Computed values

When Ni4Pt3 (No. 166) is calculated with r²SCAN, the E_f is 0.03 eV/atom.

We ran LDA on Ir substituting for Ge in Ti5Ge3 (P63/mcm) (1 in 12) (remark: doubtful: it includes the strain energy of another functional's geometry) and found that its substitution energy E_sub is 0.80 eV.